Q: What does RPBE give for the Ru adatom on Al/Ru-terminated CsCl-type RuAl(211) (ideal cut) (remark: the same calculation in r2SCAN missed its lab check on pure metals' adatoms; its lowest form is Ru on Al's site plus Al adatom; uses lower magnetic states in which it wasn't relaxed; this ideal face wouldn't be stable in equilibrium)?
A: The migration barrier along [01-1] is 1.57 eV, the E_f + E_m, diffusion ∥ [01-1], stoichiometric, 300 °C is 1.87 eV, the transition-state energy above the lowest-lying metastable state on the migration path along [01-1] is 0.97 eV, the energy difference ΔE (saddle point minus unreconstructed defect) for the [01-1] migration path is 0.96 eV, the diffusion barrier E_m perpendicular to [01-1] is 1.40 eV and the sum of formation and migration energies for diffusion across [01-1], stoichiometric composition at 300 °C is 1.70 eV.

Task: estimate the LC-ωPBE-D3(BJ)/SMD//B3LYP-D4 result for H3PO4-induced Si–O bond scission in Si(CH3)2F–OSiH3 (low-k OSG cluster model) in water (3 further explicit waters, etchant at 1 mol/L, associative path) (remark: this method missed its lab check).
Answer: Gibbs free energy of the reactant complex relative to the separated reactants at 25 °C 28.2 kJ mol⁻¹, relative Gibbs energy of the intermediate adduct (25 °C, separated reactants taken as zero) 76.9 kJ mol⁻¹, Gibbs free energy ΔG at 25 °C of the second transition state, involving cleavage of the Si–O bond and 3 hydrogen transfers, referenced to infinitely separated reactants 86.0 kJ mol⁻¹ and G(product complex) − G(separated reactants) at 25 °C 23.0 kJ mol⁻¹

Q: What does transition-state theory on r²SCAN+rVV10 give for the reaction Si3H8(g) + H* → Si2H5* + SiH4(g) (exchange with a surface group; the molecule's Si atom gives one of its own H atoms to the leaving group, and takes the surface's) at a surface Si atom that is rebonded to a step on H-covered Si(001)-2×1 with rebonded SB steps (4.73 nm² cell) (remark: not checked against measurements)?
A: The log10 of the rate constant in s⁻¹ from the adsorbed state at 800 °C is 4.0 and the log10 of the rate constant in s⁻¹ from the adsorbed state at 1000 °C is 5.3.

Task: estimate the HSE06 ΔSCF on r²SCAN geometries result for an O atom (neighbours Ga at 1.84 Å (which has 4 O), Zn at 2.03 Å (4 O), In at 2.22 Å (5 O), Zn at 2.25 Å (4 O); 3.79 Å from the defect) at an O vacancy holding one H (charge -1; as H on metal; the missing O was bonded to 2 In and 2 Zn; nearest metals Zn at 1.6 Å, In at 1.9 Å, Zn at 2.3 Å, In at 2.8 Å and Zn at 3.5 Å) in amorphous 1:1:2 indium-gallium-zinc oxide (remark: not checked against measurements; a learned potential made the glass; metals trap two of the electrons, and in HSE06 such forms are almost never as stable as charge +1; without the cell's charged background, about 0.2 eV higher per unit of positive charge).
Answer: O 1s core-level shift (CLS) from the mean O binding energy in the pristine film 0.40 eV

Q: What does optB88-vdW//rev-vdW-DF2 give for ethylcyclopentadienyl on the Rh(211) surface (1.07 nm² cell) (remark: not checked against measurements)?
A: The adlayer formation energy per adsorbate at 0.9/nm², with gaseous CH4 and H2 as reference states is 4.45 eV, the adlayer formation energy per adsorbate at 1.9/nm², with gaseous CH4 and H2 as reference states is 4.49 eV, the adlayer formation energy per adsorbate at 2.8/nm², with gaseous CH4 and H2 as reference states is 4.81 eV and the adlayer formation energy per adsorbate at 3.7/nm², with gaseous CH4 and H2 as reference states is 5.44 eV.

Q: What does r²SCAN + T-matrix and Boltzmann transport give for Be on B's site in BN in F-43m (charge -1, no free-carrier scattering) (remark: this method missed its lab check on dopants that give free carriers; the defect's scattering is probably a little low)?
A: The lattice thermal conductivity at 300 K for a defect concentration of 1 × 10¹⁷ cm⁻³ is 814 W m⁻¹ K⁻¹, the lattice component of the thermal conductivity at 300 K with 1 × 10¹⁸ defects per cm³ is 813 W m⁻¹ K⁻¹, the lattice thermal conductivity at 300 K for a defect concentration of 1 × 10¹⁹ cm⁻³ is 800 W m⁻¹ K⁻¹, the lattice thermal conductivity at 300 K for a defect concentration of 1 × 10²⁰ cm⁻³ is 704 W m⁻¹ K⁻¹ and the κ_lat(300 K) at a defect concentration of 1×10²¹ cm⁻³ is 419 W m⁻¹ K⁻¹.

Q: What does HSE06 on r²SCAN+rVV10 geometries give for polar orthorhombic (Pca21) HfO2 with C on 3.12% of the cation sites (stress-free, one quasi-random Hf31CO64 cell, uniform polarization reversal with oxygen crossing the cation planes, through Pbcm) (remark: not checked against measurements)?
A: The barrier height for polarization switching is 256.2 meV per formula unit.

Q: What does r2SCAN give for C on Si's site next to C on Si's site in beta-Si3N4 in P63/m (charge -2, Cs symmetry, atom: the other of the defect's two C, with 3 N and 1 C as neighbours) (remark: further local modes may be missing)?
A: The largest eigenvalue of the on-site force-constant matrix (all other atoms held fixed) is 43.3 eV/Å², the intermediate principal value of the onsite force-constant tensor Φ_ii (all other atoms clamped) is 32.8 eV/Å² and the on-site IFC (softest axis, other atoms fixed) is 27.3 eV/Å².

Task: estimate the DD-r²SCAN result for a Vac_Hf center in monoclinic hafnium(IV) oxide (net spin 0 μB at charge -2 and 1 μB at charge -3, in a metastable form at charge -3) (remark: one charge is never the lowest (negative U); a lower electronic state was found; such values missed their lab check).
Answer: Franck–Condon shift d_FC in charge state -2, from the geometry of charge state -3 3.09 eV and Franck–Condon shift d_FC in charge state -3, from the geometry of charge state -2 4.39 eV

Q: What does PBEsol give for O diffusion along the (11-21)[1-100] symmetric tilt grain boundary in hcp Ru (remark: the same calculation in r2SCAN missed its lab check)?
A: The sum of migration energy along [1-100] and any defect formation energy is 0.95 eV, the sum of migration energy along [11-2-6] and any defect formation energy is 0.95 eV, the activation energy difference relative to bulk diffusion, along the easiest direction is -0.08 eV and the Q_gb − Q_v + E_seg (minimum over directions, E_seg < 0 for segregation) is -0.72 eV.

Q: What does a collision-limit estimate on r²SCAN-D4//PBE0-D3(BJ) give for the gas-phase reaction YCp3(SMe2) → YCp3 + Me2S (remark: not checked against measurements)?
A: The log10 of the upper-bound first-order rate constant (s⁻¹) in the high-pressure limit at 200 °C is 11.1, the log10 of the upper-bound first-order rate constant (s⁻¹) in the high-pressure limit at 300 °C is 12.3 and the log10 of the upper-bound first-order rate constant (s⁻¹) in the high-pressure limit at 400 °C is 13.1.

Q: What does ωB97M-V//r²SCAN+rVV10 with a CCSD(T) cluster correction give for the reaction SiH2Cl* → SiH* + HCl(g) (elimination from an adsorbed fragment; the group's Cl leaves with one of its own H atoms) at two bonded surface atoms (Ge-SiH2Cl and Ge-H) on Ge(110) surface with its remaining dangling bonds terminated by H (1.36 nm² cell) (remark: not checked against measurements)?
A: The reaction barrier is 3.19 eV, the reverse barrier height with respect to the products in their adsorbed state is 0.32 eV and the overall activation energy, largest rise from any state to a later one, with desorption included is 3.19 eV.

Q: What does BEEF-vdW + harmonic transition-state theory on rescaled rev-vdW-DF2 geometries and vibrations give for outward migration of atomic fluorine at the silicon-terminated (111) surface of CoSi2 (the most weakly bound atom of an adsorbed layer of 4.0 F atoms/nm² (2 per cell), with the others left on the surface, from its most stable site 2.58 to 5.16 Å deep to that up to 2.58 Å deep) (remark: not checked against measurements; the thin clean slab is slightly more stable with its upper planes slid; a whole plane shifted sideways, so it may depend on the slab's size; the saddle leads to a state with a displaced host atom)?
A: The decimal logarithm of the rate constant k in reciprocal seconds at 200 °C is 9.5, the decimal logarithm of the rate constant k in reciprocal seconds at 300 °C is 10.1 and the decimal logarithm of the rate constant k in reciprocal seconds at 400 °C is 10.5.

Q: What does r2SCAN give for the (B_Si + C_O) complex in alpha-quartz silicon(IV) oxide (charge +1, C1 symmetry, atom: the defect's C, with 1 O, 1 B and 1 Si as neighbours)?
A: The largest wavenumber from the one-atom partial Hessian (rest of the lattice frozen) is 1156 cm^-1, the middle principal Einstein frequency of the atom with the rest of the lattice held fixed is 850 cm^-1 and the Einstein-oscillator wavenumber ν̃_E for one atom vibrating along its axis of smallest force constant in an otherwise rigid lattice is 587 cm^-1.

Task: estimate the r²SCAN with HSE06 band edges result for a Ru_Zr center in tetragonal zirconium(IV) oxide (in the growth that favours it most, with chemical potentials relative to the elements of 0 eV for Ru and -7.57 eV for Zr) (remark: not checked against measurements).
Answer: formation energy at the VBM for charge state -2 9.41 eV, formation energy at the VBM for charge state -3 13.70 eV, formation energy at the VBM for charge state -4 17.55 eV and ΔH_f (E_F = E_VBM + E_g/2) 1.68 eV

Q: What does PBEsol give for zinc-doped Hf0.5Zr0.5O2, monoclinic P21/c polymorph, 3.12% cation-site substitution, 1.56% of O sites vacant as compensation (clamped to the polar phase's (001) plane at +2% biaxial strain, in its own lowest orientation, one quasi-random Zr16Hf15ZnO63 cell) (remark: not checked against measurements)?
A: The theoretical band gap (counting any defect levels) is 3.72 eV.

Q: What does RPBE ΔSCF on r²SCAN+rVV10 geometries give for a C atom (in C4H4S; bonded to H and 2 C, and to Mo of the surface; C-C 1.43 Å, C-surface Mo 2.59 Å) of reacted thiophene (rearranged) on bare Mo(110) (coverage 0.89 per nm²) (remark: not checked against measurements; other products may be lower)?
A: The core-level C 1s binding-energy shift (relative to C bonded to H and 2 C in gaseous thiophene, after adding the adsorbate-free surface's work function) is -1.37 eV.

Task: estimate the r2SCAN result for Lu2Ni2In in P4/mbm (r2SCAN structure).
Answer: v_F (Fermi-surface average) 4.76 ×10⁵ m/s

Task: estimate the r2SCAN result for a H_i center in IrAl in Pm-3m (most stable site, H next to 2 Ir and 4 Al, H taken from H2 gas) (remark: not checked against measurements; the real crystal is probably full of vacancies, unlike this ideal one).
Answer: E_sol (no ZPE) 1.71 eV and E_sol (with ZPE) 1.77 eV

Task: estimate the r²SCAN+rVV10 result for Al(111)-supported Ti6 cluster (lowest form found, unreacted with the surface) (remark: this method missed its lab check; a larger cell may hold a lower, longer shape; rests on an intact structure that is metastable against reacting with the surface; the program warned about an electronic state).
Answer: E_b = [n E_adatom/slab − E_cluster/slab − (n − 1) E_slab]/n 0.96 eV, dissociation energy for loss of one atom as an isolated adatom 1.20 eV, excess energy per atom relative to the bulk metal 0.96 eV, cohesive energy per atom of the adsorbed cluster, including its bonding to the surface, vs. free atoms (positive = bound) 3.91 eV, energy to split into supported clusters of 4 and 2 atoms 1.42 eV and energy to split into supported clusters of 3 and 3 atoms 0.71 eV

Q: What does scalar-relativistic r²SCAN give for an isolated pair of neutral In and Os atoms (lowest electronic state found, spin-unrestricted)?
A: The expectation value of S² at a separation of 0.4 Å is 3.76, the expectation value of S² at a separation of 0.45 Å is 1.76, the expectation value of S² at a separation of 0.5 Å is 3.76, the expectation value of S² at a separation of 0.6 Å is 0.75, the expectation value of S² at a separation of 0.7 Å is 0.75 and the expectation value of S² at a separation of 0.8 Å is 0.75.

Task: estimate the HISS result for Cl on O's site in amorphous InGaZnO4 of low density (5.24 g/cm³) (Fermi level at the conduction band minimum, against ½Cl2 and ½O2) (remark: a learned potential made the glass; not checked against measurements; some of its traps are shallow in r2SCAN, and may ionise in a larger cell).
Answer: formation energy spread (1σ) over sites at charge -1 0.41 eV

Task: estimate the HSE06 ΔSCF result for an O atom (bonded to 2 Al at 1.77 to 1.83 Å and 1 Zr at 2.15 Å; 0.1 Å into the amorphous Al2O3 from the interface) in a stack of amorphous ZrO2 on amorphous Al2O3 (remark: atoms' shifts narrowly missed their lab check; one small model of the interface; includes this model's interface dipole).
Answer: oxygen 1s binding energy minus its average over the interior of the amorphous ZrO2 layer 0.83 eV

Q: What does r²SCAN+rVV10 give for the reaction InBr2* + F* → In vacancy + InFBr2(g) at a top In atom (originally bonded to 3 O and 3 F) on F-terminated bixbyite In2O3(111) (3.4 F nm⁻²) (1.78 nm² cell) (remark: not checked against measurements; a state may be metastable)?
A: The desorption energy of the volatile etch product is 5.94 eV.